Task: estimate the PBEsol result for a (11-20) film of Sc2SiS (about 7 Å thick ({110} on the underlying cubic axes), with In for the outermost Sc) (remark: doubtful).
Answer: density of electronic states g(E) within roughly 0.2 eV on either side of the Fermi level 0.245 states/eV per atom

Q: What does PBEsol give for As_Bi in Ca5Bi3 (P63/mcm) (1 in 12)?
A: The density of electronic states g(E) within roughly 0.4 eV on either side of the Fermi level is 0.319 states/eV per atom.

Q: What does PBEsol give for a (10-10)-oriented HfZr2 surface (P6/mmm) (17.1 Å film)?
A: The density of electronic states g(E) within roughly 0.2 eV on either side of the Fermi level is 1.034 states/eV per atom.

Task: estimate the PET-MAD-S 1.6 (machine-learned potential) result for neutral Ag_Ge in ordered AgSn0.5Ge0.5Te2 (Fmm2) (32-atom cell, from the pure elements).
Answer: formation energy 0.24 eV

Q: What does PBEsol give for a (100)-oriented CeOBiS2 surface (P4/nmm) (6.0 Å film)?
A: The spin polarization around the Fermi energy is 77.37 % and the largest atomic spin magnetic moment is 0.487 μ_B.

Q: What does r2SCAN give for neutral La_i in La6Al2O (Fm-3m) (36-atom cell)?
A: The density of electronic states g(E) within roughly 0.4 eV on either side of the Fermi level is 0.959 states/eV per atom.

Q: What does r2SCAN give for Zr2WVC4 (R3m)?
A: The formation energy from the elements is -0.59 eV per atom.

Task: estimate the HSEsol result for a (10-11)-oriented Mg2PbF6 surface (P-31m) (10.3 Å film).
Answer: E_vac − E_VBM 8.46 eV

Task: estimate the optB88-vdW result for a (010)-oriented LaCO surface (C2/m) (5.9 Å film).
Answer: CBM depth below vacuum 1.70 eV

Task: estimate the vdW-DF2 result for Mg_Cu in Cu3SbS4 (P-43m) (1 in 12) (remark: doubtful: it includes the strain energy of another functional's geometry).
Answer: substitution energy -2.62 eV

Q: What does rev-vdW-DF2 give for a (001)-oriented slab of MgZrN2 (about 11 Å thick ({11-20} on the underlying hexagonal axes), with Cd for the outermost Mg)?
A: The theoretical electronic band gap is 1.31 eV.

Q: What does PBEsol give for the (100) surface of V5Al3 (I4/mmm) (9.1 Å film)?
A: The surface formation energy is 2.16 J m⁻².

Q: What does r2SCAN give for the (110) surface of BaNiSb (P213) (9.7 Å film)?
A: The density of electronic states g(E) within roughly 0.2 eV on either side of the Fermi level is 0.532 states/eV per atom.

Task: estimate the r2SCAN result for Nb_Sc in Sc2Hf2Co3 (R-3m) (1 in 8).
Answer: substitution energy 0.79 eV

Task: estimate the HSE06+D3(BJ) result for P_Se (site 1 of 2) in TiPt2S2Se4 (P-3m1) (1 in 16).
Answer: density of electronic states g(E) within roughly 0.4 eV on either side of the Fermi level 0.255 states/eV per atom

Q: What does r²SCAN+rVV10 give for a neutral Ta-on-Ni antisite in Ta2Pd9Ni (P4/mmm) (48-atom cell)?
A: The density of electronic states g(E) within roughly 0.4 eV on either side of the Fermi level is 0.565 states/eV per atom, the spin polarization around the Fermi energy is -17.46 %, the total spin moment ms of the cell is 2.998 μ_B and the largest atomic spin magnetic moment is 0.964 μ_B.

In the lab, TiO2 (phase not stated) shows an electron affinity of 4.2 eV (approximate, solar cell photoanode).
Q: What does HSE06 give for the (010) facet of brookite (TiO2) (13.8 Å film)?
A: The CBM depth below vacuum is 5.09 eV.

Task: estimate the HSE06 result for Pb_Sn in SnSb2Te4 (R-3m) (1 in 4).
Answer: theoretical widest DOS gap near the Fermi level EF 0.552 eV and theoretical energy gap between occupied and unoccupied states 0.552 eV

Task: estimate the mTASK result for Cl substituting for Te (site 3 of 4) in BeZn3Te4 (P3m1) (1 in 16).
Answer: total spin moment ms of the cell 1 μ_B and largest atomic spin magnetic moment 0.132 μ_B

Task: estimate the r2SCAN result for CaPtGeSi2 (I4mm).
Answer: density of electronic states g(E) within roughly 0.2 eV on either side of the Fermi level 0.258 states/eV per atom

Task: estimate the r2SCAN result for a (010)-oriented ordered Rb0.2Na0.8I surface (C2/m) (4.6 Å film).
Answer: CBM depth below vacuum 1.64 eV

Task: estimate the PET-MAD-S 1.6+D3(BJ) (machine-learned potential) result for CuAg3Cd2Ge2Se4Te4 (P1).
Answer: bulk elastic modulus 47 GPa

Q: What does PBEsol give for ordered PbSe0.5Te0.5 (C2/m)?
A: The formation energy from the elements is -0.44 eV per atom.

Task: estimate the r2SCAN result for Ba4SbTe2Cl (I4/mmm) (remark: doubtful).
Answer: average electron effective mass 0.39 m_e